Calculated properties

Compound, Space group, System, Method, Result
Ta5AuC4, R-3m, -, r²SCAN, incompressibility 278 GPa
Ga5Ge3 (gallium germanide), "C2, monoclinic", -, r²SCAN, calculated electronic band gap 0.0 eV
Y10TiB16O3, "P-3m1, trigonal", -, r²SCAN, mass density 5.31 g/cm^3; decomposition energy ΔEd (compound minus competing phases) 50 meV atom⁻¹; cohesive energy per atom 6.26 eV atom⁻¹; DOS(EF) 0.29 per eV per atom
Ti4Fe3Pd4Sn4 intermetallic, "P-43m, cubic", -, r²SCAN, incompressibility 140 GPa
LaVP2, Cmm2, -, r²SCAN+rVV10, formation energy from the elements -1.3 eV atom⁻¹
Ti2Ni3As4, Pm, -, r²SCAN+rVV10, net spin moment 0.0 μ_B/atom
CoPt2IrTe6 (cobalt platinum iridium telluride), "P-1, triclinic", -, r²SCAN+rVV10, mean atomic volume 23 A^3/atom
Sc2S5, Cc, -, r²SCAN+rVV10, net spin moment 0.0 μ_B/atom
TaCoRu2 intermetallic, "Fm-3m, cubic", -, r²SCAN, mass density 12.87 g/cm^3; decomposition energy ΔEd (compound minus competing phases) 145 meV atom⁻¹; cohesive energy per atom 6.44 eV atom⁻¹
HfTi5C6 (hafnium titanium carbide), "C2/m, monoclinic", (10-1) surface plane, r²SCAN, work function φ 4.5 eV
NaV(SO4)F2, "P21/c, monoclinic", element: Na, PBEsol+U+V (each end's U and V by linear response), average voltage for full Na extraction (PBEsol+U+V) 4.55 V
ScNi4P2 (scandium nickel phosphide), "P42/mnm, tetragonal", "(201) surface plane, spin-unpolarized", r²SCAN, work function φ 4.4 eV
LaNb3Ga2B4 (lanthanum niobium gallium boride), "P2/c, monoclinic", -, r²SCAN, formation energy from the elements -0.8 eV atom⁻¹
SrYPd2Bi3 intermetallic, "P4/nmm, tetragonal", -, r²SCAN, formation energy from the elements -0.7 eV atom⁻¹
AlGeSe, "R-3m, rhombohedral", -, r²SCAN+rVV10, formation energy from the elements -0.6 eV atom⁻¹
TaV3Al12, P42/mnm, -, PBEsol, mean atomic volume 15 A^3/atom